Computed values

Compound	Symmetry	Method	Remark	Formation energy [eV per atom]
MnCoS2	P-4m2	SOGGA	doubtful: it includes the strain energy of another functional's geometry	-0.6
HfNbMo2N4	P3m1	RPA@r²SCAN	-	-0.8
AlNbO4	P2/c	vdW-DF2	-	-3.2
Fr3CsBr4I4	Amm2	PET-MAD-S 1.6 (machine-learned potential)	-	-1.4
Rh5Mg	Cmmm	SCAN+rVV10	doubtful: it includes the strain energy of another functional's geometry	-0.1
TiMo3Si2	Fmm2	DFT-HSE06	-	-0.5
YRuZn2	I4/mmm	PET-OMAD-S (machine-learned potential)	-	-0.3
CuNiP	F-43m	SOGGA	-	-0.3
Sc4FeRu3In4	Imm2	BEEF-vdW	doubtful: it includes the strain energy of another functional's geometry	-0.3
MgZrZn2	Fm-3m	DFT (LDA)	-	-0.2
Ga2Y3N5	R3m	DFT-PBEsol	-	-1.0
La2NiAg	P4/mmm	vdW-DF-cx	doubtful: it includes the strain energy of another functional's geometry	-0.1
Mg2BeHg3Se3Te3	Cm	WC	doubtful: it includes the strain energy of another functional's geometry	-0.5
TaRuN2	Pmma	DFT-PBEsol	doubtful	-0.4
Ag8Al	I4/mmm	rev-vdW-DF2	doubtful: it includes the strain energy of another functional's geometry	0.0
Re2MoS5Se	Cm	DFT (LDA)	doubtful: it includes the strain energy of another functional's geometry	-0.7
LaY4Ta2O12	Cm	DFT-PBEsol	-	-3.4
In3Cr2NiO6	C2/m	r²SCAN+rVV10	not the ground state	-1.6
SrMnCoAs2	F222	SevenNet-0 (machine-learned potential)	-	-0.6
Cu2SnGeO6	Pmm2	DFT-r2SCAN	not the ground state; doubtful: it includes the strain energy of another functional's geometry	-1.2
CuSiSO2	Pmc21	DFT (LDA)	doubtful: it includes the strain energy of another functional's geometry	-1.5
Ca2La4In2SO	I4/mmm	r²SCAN+D3(BJ)-ATM	-	-1.4
Pd2Cu3In	P-62m	PET-MAD-S 1.6 (machine-learned potential)	-	-0.2
TaWSi2	Amm2	DFT-PBEsol	-	-0.3